DFT results

[DFT (r2SCAN)] Co-for-Si substitution at the (011) twin boundary of MnP-structure NiSi, solute concentration per unit boundary area: 3.01 nm⁻² (remark: the solute's site lies off the boundary plane): shortest Co-Ni distance = 2.40 Å, shortest Co-Si distance = 2.44 Å, Bader charge of the Co solute = 0.23 e, expansion normal to the boundary, relative to the clean one = -0.06 Å, magnetic moment of the Co solute = 1.88 μB